Computed values

bare Co(0001), surface Co atom (bonded to 9 Co, and to F of the adsorbate; 0.1 Å above the adsorbate-free surface's top heavy atom; one of 4 alike) beside reacted XeF2 (split into Xe (with no bond to the surface) and 2 × F (on Co)), coverage 1.19 per nm² | PBEsol ΔSCF on r2SCAN+rVV10 geometries (remark: its lab check passed, but had no case like this; its calibration, in a metal, may not carry over; other products may be lower; about the mean of a spin-split line) | Co 2p3/2 core-level binding energy relative to EF (calibrated against one experimental peak): 778.15 eV